| Formula | Case | Method | Remark | Mean adsorption energy per N atom (N taken from gaseous NH3 minus 3/2 H2, negative if exothermic) [eV] |
|---|---|---|---|---|
| layer of atomic N on the Al-terminated RuAl(100) surface | θ_N = 5.6 atoms/nm² | r²SCAN+rVV10 on rescaled rev-vdW-DF2 geometries | the same calculation in rev-vdW-DF2 missed its lab check on pure metals | 0.26 |
| layer of atomic N on the Al-terminated θ-CuAl2(001) surface | θ_N = 9.6 atoms/nm² | BEEF-vdW on rescaled rev-vdW-DF2 geometries | the same calculation in rev-vdW-DF2 missed its lab check on pure metals; the layer reconstructs the surface, and other reconstructions may be lower; metastable, as a structure with another adatom moved lies lower | -0.56 |
| a layer of atomic N on the Ru(0001) surface | 5.2 N atoms/nm² | rev-vdW-DF2 | this method missed its lab check on pure metals | -0.11 |
| a layer of atomic N on the Si-terminated tetragonal MoSi2(112) surface | 4.8 N atoms/nm² | r²SCAN+rVV10 on rescaled rev-vdW-DF2 geometries | the same calculation in rev-vdW-DF2 missed its lab check on pure metals | 0.07 |
| layer of atomic N on the Mo(110) surface | θ_N = 10.7 atoms/nm² | BEEF-vdW on rescaled rev-vdW-DF2 geometries | the same calculation in rev-vdW-DF2 missed its lab check on pure metals | -0.37 |
| layer of atomic N on the Ni/Si-terminated NiSi(111) surface | axes b < a < c, 5.2 N atoms/nm² | rev-vdW-DF2 | this method missed its lab check on pure metals; the layer reconstructs the surface, and other reconstructions may be lower | 0.11 |